According to HSE06+D3(BJ), Hf2ZrTe4SSe (#8) has a ΔHf of -1.22 eV per atom.

According to BLYP, KTl2AlF6 (#225) has a ΔHf of -2.95 eV per atom.

At the DFT (PBEsol) level, CaHg2Zn2S5 (#160) shows a ΔHf of -0.73 eV per atom.

At the TM level, SrHfAs2O8 (#164) shows a ΔHf of -2.24 eV per atom.

At the r2SCAN meta-GGA level, barium plumbate (BaPbO3) (#148) shows a ΔHf of -1.85 eV per atom.

According to r2SCAN meta-GGA, BaEu4Y (#123) (remark: doubtful: it relaxed to a cell whose proportions differ from the given one's by over 8%) has a ΔHf of 0.04 eV per atom.

At the rVV10 level, Bi2S2Se (R-3m) shows a ΔHf of -0.43 eV per atom.

At the RPA@r2SCAN level, Ti2RuRh (#225) shows a ΔHf of -0.72 eV per atom.

According to DFT (PBEsol), CuHg2BSe2S2 (#31) has a ΔHf of -0.22 eV per atom.

At the r2SCAN meta-GGA level, MgHg6Se5Te2 (#160) shows a ΔHf of -0.36 eV per atom.

According to DFT-LDA, scandium orthovanadate (ScVO4) (#13) (remark: doubtful: it includes the strain energy of another functional's geometry) has a ΔHf of -3.19 eV per atom.

According to MS1, CaAg3Ga (I4mm) has a ΔHf of -0.26 eV per atom.